DFT results

| Compound | System | Method | Remark | Result |
|---|---|---|---|---|
| bare Ru(0001) | Si atom (in C5H16NSi2; bonded to N and 3 C) of reacted SiMe3(NHSiMe3) (split into C5H16NSi2 (on Ru) and CH3 (on Ru)), coverage 0.99 per nm² | r2SCAN ΔSCF on r2SCAN+rVV10 geometries | its lab check passed, but had no case like this; other products may be lower | core-level Si 2p3/2 binding energy (from the Fermi level, calibrated to one measured line) 100.86 eV |
| (OH + H)/Si(100)-(2×1) (one pair per dimer, all OH on one side of the row) | surface Si atom (bonded to O and 2 Si, and to O of the adsorbate; 1.4 Å below the adsorbate-free surface's top heavy atom) beside reacted EtCOOH (inserted into a surface Si-Si bond), coverage 0.85 per nm² | PBEsol ΔSCF on r2SCAN+rVV10 geometries | other products may be lower | core-level Si 2p3/2 binding energy (from the vacuum level of the adsorbate-free surface, calibrated to one measured line) 105.24 eV; core-level Si 2p3/2 binding-energy shift (relative to the substrate's own line) 1.53 eV |
| bare C54-TiSi2(001) | surface Si atom (bonded to Si and 4 Ti, and to P of the adsorbate; 0.1 Å above the adsorbate-free surface's top heavy atom) beside reacted PH3 (split into PH2 (on Si and Ti) and H (on Si and Ti)), coverage 0.64 per nm² | PBEsol ΔSCF on r2SCAN+rVV10 geometries | its lab check passed, but had no case like this; the thin slab distorts; the surface is metastable, as it has a lower form; other products may be lower | core-level Si 2p3/2 binding energy (from the Fermi level, calibrated to one measured line) 99.56 eV; core-level Si 2p3/2 binding-energy shift (relative to the substrate's own line) 0.40 eV |
| bare NiSi(010), in the setting Pnma, whose b is the shortest axis | surface Si atom (bonded to 4 Ni and Si, and to C of the adsorbate; 0.2 Å above the adsorbate-free surface's top heavy atom) beside reacted CH2F2 (split into CH2F (on Si) and F (on Si)), coverage 0.89 per nm² | RPBE ΔSCF on r2SCAN+rVV10 geometries | its lab check passed, but had no case like this; the thin slab distorts; the surface is metastable, as it has a lower form; other products may be lower | core-level Si 2p3/2 binding energy (from the Fermi level, calibrated to one measured line) 99.26 eV; core-level Si 2p3/2 binding-energy shift (relative to the substrate's own line) -0.42 eV |
| α-cristobalite SiO2(101) with 4.9 Si-H per nm² | surface Si atom (bonded to H and 3 O; 0.5 Å below the surface's top heavy atom; one of 4 alike) | r2SCAN ΔSCF on r2SCAN+rVV10 geometries | its lab check passed, but had no case like this | core-level Si 2p3/2 binding energy (from the vacuum level, calibrated to one measured line) 108.01 eV; core-level Si 2p3/2 binding-energy shift (relative to the substrate's own line) -0.37 eV; initial-state part of the Si 2p3/2 shift (relative to the substrate's own line) -0.40 eV; final-state (screening) part of the Si 2p3/2 shift (relative to the substrate's own line) 0.03 eV |
| hydroxylated monoclinic HfO₂(1̄11) surface (2.3 terminal OH/nm², 2.3 bridging OH/nm²) | Si atom (in C3H9Si; bonded to 3 C, and to O of the surface) of the adsorbed product of the step O-H* + SiMe3(NMe2) → O-SiMe3* + HNMe2, coverage 0.76 per nm² | HSE06 ΔSCF on r2SCAN+rVV10 geometries | its lab check passed, but had no case like this; the product may have lower forms | core-level Si 2p3/2 binding energy (from the vacuum level of the adsorbate-free surface, calibrated to one measured line) 106.00 eV |
| InGaZnO₄ (amorphous, 6.9 surface OH per nm²) | Si atom (in C3H9Si; bonded to 3 C, and to O of the surface) of the adsorbed product of the step O-H* + SiMe3(NMe2) → O-SiMe3* + HNMe2, coverage 0.86 per nm² | r2SCAN ΔSCF on r2SCAN+rVV10 geometries | its lab check passed, but had no case like this; one small patch, and a learned potential made the glass; the surface is metastable, as it has a lower form; the product may have lower forms | core-level Si 2p3/2 binding energy (from the vacuum level of the adsorbate-free surface, calibrated to one measured line) 105.18 eV |
| gaseous dichlorosilane (SiH2Cl2) | Si atom (bonded to 2 H and 2 Cl), isolated molecule | HSE06 ΔSCF on r2SCAN+rVV10 geometries | - | core-level Si 2p3/2 binding energy (from the vacuum level, calibrated to one measured line) 108.88 eV; core-level Si 2p3/2 binding-energy shift (relative to Si bonded to 4 H in gaseous SiH4) 1.78 eV |
| beta-Si₃N₄ (0001) (clean surface) | surface Si atom (bonded to 3 N, and to Cl of the adsorbate; 0.3 Å below the adsorbate-free surface's top heavy atom; Si-N 1.61 to 1.77 Å, Si-adsorbate Cl 2.30 Å) beside intact adsorbed AlCl3, coverage 0.67 per nm² | r2SCAN ΔSCF on r2SCAN+rVV10 geometries | its lab check passed, but had no case like this; the surface is metastable, as it has a lower form; at best metastable, as a reacted form is lower | core-level Si 2p3/2 binding energy (from the vacuum level of the adsorbate-free surface, calibrated to one measured line) 107.30 eV; core-level Si 2p3/2 binding-energy shift (relative to the substrate's own line) 0.49 eV; initial-state part of the Si 2p3/2 shift (relative to the substrate's own line) 0.53 eV; final-state (screening) part of the Si 2p3/2 shift (relative to the substrate's own line) -0.04 eV |
| pristine CoSi₂(111) terminated by a complete Si–Co–Si triple layer | surface Si atom (bonded to 3 Co and 3 Si, and to C of the adsorbate; level with the adsorbate-free surface's top heavy atom) beside reacted AlMe2Cl (split into CH3AlCl (on Co and Si) and CH3 (on Si)), coverage 0.91 per nm² | RPBE ΔSCF on r2SCAN+rVV10 geometries | its lab check passed, but had no case like this; other products may be lower | core-level Si 2p3/2 binding energy (from the Fermi level, calibrated to one measured line) 99.09 eV; core-level Si 2p3/2 binding-energy shift (relative to the substrate's own line) -0.40 eV |
| hydroxylated α-Al₂O₃(0001) (15.3 bridging OH/nm²) | Si atom (in Cl2HSi; bonded to H and 2 Cl, and to O of the surface) of the adsorbed product of the step O-H* + SiHCl3 → O-SiHCl2* + HCl, coverage 0.73 per nm² | PBEsol ΔSCF on r2SCAN+rVV10 geometries | its lab check passed, but had no case like this; the product may have lower forms | core-level Si 2p3/2 binding energy (from the vacuum level of the adsorbate-free surface, calibrated to one measured line) 106.59 eV |
| bare, unpassivated (110) RuAl | Si atom (in F3Si; bonded to 3 F, and to Ru of the surface) of reacted SiF4 (split into F3Si (on Ru) and F (on Al and Ru)), coverage 1.00 per nm² | PBEsol ΔSCF on r2SCAN+rVV10 geometries | its lab check passed, but had no case like this; other products may be lower | core-level Si 2p3/2 binding energy (from the Fermi level, calibrated to one measured line) 101.28 eV |
| bare Si0.5Ge0.5(100), with buckled dimers (p(2×2)) | surface Si atom (bonded to Si and 2 Ge, and to Cl of the adsorbate; 0.5 Å below the adsorbate-free surface's top heavy atom) beside reacted SiMe3Cl (split into C3H9Si (on Ge) and Cl (on Si)), coverage 0.82 per nm² | r2SCAN ΔSCF on r2SCAN+rVV10 geometries | its lab check passed, but had no case like this; one random arrangement of the alloy; other products may be lower | core-level Si 2p3/2 binding energy (from the vacuum level of the adsorbate-free surface, calibrated to one measured line) 104.99 eV; core-level Si 2p3/2 binding-energy shift (relative to the substrate's own line) 0.78 eV; initial-state part of the Si 2p3/2 shift (relative to the substrate's own line) 0.59 eV; final-state (screening) part of the Si 2p3/2 shift (relative to the substrate's own line) 0.19 eV |
| bare Rh(111) | Si atom (in CH3Cl2Si; bonded to C and 2 Cl, and to Rh of the surface) of reacted SiMeCl3 (split into CH3Cl2Si (on Rh) and Cl (on Rh)), coverage 1.01 per nm² | r2SCAN ΔSCF on r2SCAN+rVV10 geometries | its lab check passed, but had no case like this; other products may be lower | core-level Si 2p3/2 binding energy (from the Fermi level, calibrated to one measured line) 100.89 eV |
| bare, unpassivated (110) NiAl | Si atom (bonded to 2 H and 2 N, and to 2 Ni of the surface) of intact adsorbed SiH2(NMe2)2, coverage 1.08 per nm² | RPBE ΔSCF on r2SCAN+rVV10 geometries | its lab check passed, but had no case like this | core-level Si 2p3/2 binding energy (from the Fermi level, calibrated to one measured line) 100.96 eV |